| Compound | Space group | Functional | Theoretical widest gap near the Fermi level [eV] | Theoretical gap between filled and empty levels [eV] |
|---|---|---|---|---|
| monoclinic K₂BaBiH | P2/m | r²SCAN | 0.786 | 0.786 |